{"formula": "free-standing (111) slab of nonpolar orthorhombic (Pbcn) Hf₀.₅Zr₀.₅O₂ with 5 cation layers", "case": "indices on the 4.9×5.7×5.2 Å cell, Hf/Zr in alternate planes, in-plane lattice optimized, area normalization to the as-cut cell, no passivation", "xc": "one-shot HSE06 on r²SCAN+rVV10 orbitals and geometries", "remark": "not checked against measurements; the film left that phase as it relaxed, and what it became depends on the search; the k-mesh can miss a band edge", "mean IE of the two faces [eV]": 7.91, "electron affinity E_vac − EC (avg. of both sides) [eV]": 2.12, "calculated Eg (counting any surface states) [eV]": 5.8}
{"formula": "α-quartz silica", "case": "Naᵢ-Sn_Si pair, charge +1, atom: Na with 6 O at 2.19 to 2.47 Å and 1 Si at 2.79 Å, part of the defect", "xc": "r2SCAN", "QTAIM atomic charge of Na in the ground state [e]": 0.87}
{"formula": "gaseous AuCl3", "case": "name: gold trichloride", "xc": "r²SCAN-D4//ωB97X-D3(BJ)", "adiabatic electron affinity [eV]": 4.36}
{"formula": "NH₂/H-terminated Si(100)-(2×1) (one of each per dimer, all NH₂ on the same side of the dimer row)", "case": "O atom (in C5H2F6O2; bonded to C, and to Si of the surface; accepting an H bond from O) of reacted hexafluoroacetylacetone (enol) (inserted into a surface Si-Si bond), coverage 0.85 × 10¹⁴ cm⁻²", "xc": "HSE06 ΔSCF on r²SCAN+rVV10 geometries", "remark": "not checked against measurements; other products may be lower", "core-level O 1s binding-energy shift relative to O bonded to C in gaseous Hhfac [eV]": -2.53}